Calculated properties

DFT (r2SCAN) predicts that a cobalt-for-boron substitution in cubic boron nitride (F-43m, cubic) (total magnetic moment 2 μB for q = 0 and 3 μB for q = -1) (remark: such values missed their lab check) has a relaxation energy (charge 0, from the geometry of charge -1) of 0.46 eV, a Huang Rhys factor (charge 0, from the geometry of charge -1) of 4.4, an effective phonon energy (charge 0, along the 0/-1 configuration coordinate) of 88 meV, a relaxation energy (charge -1, from the geometry of charge 0) of 0.49 eV, a Huang Rhys factor (charge -1, from the geometry of charge 0) of 4.5 and an effective phonon energy (charge -1, along the 0/-1 configuration coordinate) of 94 meV.